Relaxed structures from a DFT study of N on O's site next to N on O's site in MgO (Fm-3m)

They can include metastable forms, forms that only their symmetry keeps from distorting, and reference structures, such as a clean host or a free molecule. Many lattices were held, and may come from another functional. Learned potentials proposed many of the starting structures, and made any amorphous part.

A supercell with the defect (80 Mg, 2 N and 78 O atoms, charge +1, net moment 1 μB), relaxed in HSE06:
160
Lattice="4.2038 8.4076 -8.4076 8.4076 8.4076 4.2038 8.4076 -8.4076 4.2038" pbc="T T T"
O 8.412 4.204 -6.294
Mg 4.217 6.301 -6.318
O 6.318 6.296 -6.322
Mg 8.409 6.315 -6.296
Mg 6.303 8.4 -6.306
O 8.396 8.416 -6.303
Mg 8.383 10.52 -6.284
O 8.401 2.098 -4.208
Mg 10.502 2.085 -4.212
O 2.127 4.204 -4.188
Mg 4.214 4.204 -4.201
O 6.302 4.204 -4.21
Mg 8.39 4.204 -4.214
O 10.494 4.204 -4.223
O 4.208 6.3 -4.21
Mg 6.304 6.303 -4.206
O 8.401 6.309 -4.208
Mg 10.502 6.322 -4.212
O 6.301 8.399 -4.204
Mg 8.396 8.41 -4.199
O 10.501 8.427 -4.207
Mg 10.52 10.511 -4.198
O 8.367 10.551 -4.182
O 10.526 12.611 -4.196
Mg 10.441 4.204 -2.172
O 12.572 4.204 -2.183
Mg 14.66 4.204 -2.196
Mg 6.317 0.026 -2.085
O 8.419 0.013 -2.1
Mg 10.51 -0.005 -2.109
O 12.615 -0.022 -2.126
O 2.109 2.098 -2.098
Mg 4.206 2.105 -2.1
O 6.301 2.107 -2.096
Mg 8.398 2.099 -2.108
O 10.495 2.101 -2.122
Mg 12.595 2.063 -2.128
O 14.691 2.139 -2.068
O 4.207 4.204 -2.096
Mg 6.295 4.204 -2.105
O 8.382 4.204 -2.118
O 6.301 6.301 -2.096
Mg 8.398 6.309 -2.108
O 10.495 6.307 -2.122
Mg 12.595 6.345 -2.128
O 14.691 6.269 -2.068
Mg 16.79 6.295 -2.08
Mg 6.317 8.382 -2.085
O 8.419 8.394 -2.1
Mg 10.51 8.413 -2.109
O 12.615 8.429 -2.126
Mg 14.711 8.415 -2.102
O 16.803 8.4 -2.099
Mg 8.429 10.476 -2.081
O 10.52 10.511 -2.105
Mg 12.624 10.514 -2.114
O 14.726 10.52 -2.118
Mg 16.817 10.501 -2.092
Mg 10.545 12.612 -2.08
O 12.633 12.611 -2.118
Mg 14.72 12.611 -2.103
O 16.745 4.204 -2.031
Mg 12.368 4.204 -0.246
O 12.556 2.025 -0.06
O 12.557 6.382 -0.06
Mg 6.322 -2.063 0.026
O 8.422 -2.101 0.02
Mg 10.519 -2.099 0.005
O 2.114 -0.008 -0.003
Mg 4.207 0.007 0
O 6.302 0.022 0.024
Mg 8.407 0.005 0.007
O 10.498 -0.013 -0.002
Mg 12.6 -0.026 -0.018
Mg 2.1 2.092 -0.01
O 4.192 2.112 0.016
Mg 6.293 2.107 0.011
O 8.397 2.103 0.003
Mg 10.488 2.069 -0.021
Mg 4.197 4.204 0.001
O 6.284 4.204 0.016
Mg 8.372 4.204 -0.022
O 10.43 4.204 -0.045
Mg 6.293 6.301 0.011
O 8.397 6.305 0.003
Mg 10.488 6.339 -0.021
O 16.774 6.264 0.022
Mg 18.927 6.304 0.006
Mg 8.407 8.403 0.007
O 10.498 8.421 -0.002
Mg 12.6 8.434 -0.017
O 14.709 8.417 0
Mg 16.804 8.405 0.005
O 18.909 8.388 -0.004
Mg 10.519 10.507 0.005
O 12.616 10.515 -0.007
Mg 14.712 10.512 -0.002
Mg 14.659 2.063 0.053
Mg 16.907 4.204 0.058
Mg 14.659 6.344 0.053
N 14.178 4.203 0.536
N 13.141 4.204 1.57
Mg 12.666 2.064 2.05
Mg 10.419 4.204 2.044
Mg 12.666 6.344 2.05
Mg 6.321 -4.204 2.128
O 8.423 -4.204 2.12
Mg 10.527 -4.204 2.111
O 6.305 -2.086 2.109
Mg 8.415 -2.085 2.11
O 10.516 -2.098 2.106
Mg 12.613 -2.105 2.104
Mg 6.299 0.018 2.111
O 8.416 0.02 2.106
Mg 10.521 0.003 2.097
O 12.616 -0.009 2.102
O 6.288 2.118 2.118
Mg 8.398 2.104 2.097
O 10.55 2.144 2.079
Mg 6.297 4.204 2.11
O 8.391 4.204 2.093
O 16.894 4.204 2.146
O 6.288 6.29 2.118
Mg 8.398 6.304 2.096
O 10.55 6.264 2.079
Mg 16.836 6.339 2.122
O 18.928 6.305 2.099
O 8.416 8.388 2.106
Mg 10.521 8.405 2.097
O 12.616 8.417 2.102
O 14.768 2.025 2.161
O 14.768 6.382 2.16
Mg 14.956 4.203 2.348
O 10.58 4.204 4.133
O 8.408 -6.322 4.196
Mg 8.391 -4.204 4.178
O 10.506 -4.204 4.192
O 8.408 -2.086 4.196
Mg 10.507 -2.092 4.193
O 12.599 -2.112 4.22
Mg 8.414 0.018 4.195
O 10.521 0.008 4.201
Mg 12.614 -0.007 4.204
O 14.71 -0.022 4.227
O 8.425 2.118 4.188
Mg 10.535 2.112 4.182
O 12.634 2.139 4.17
Mg 14.73 2.063 4.23
O 16.829 2.101 4.224
Mg 8.416 4.204 4.196
O 8.425 6.29 4.188
Mg 10.535 6.296 4.182
O 12.634 6.27 4.17
Mg 8.414 8.39 4.195
Mg 12.665 4.204 4.297
O 14.752 4.204 4.285
Mg 16.883 4.204 4.274
Mg 14.707 -0.018 6.315
O 14.713 2.086 6.313
Mg 16.823 2.086 6.314
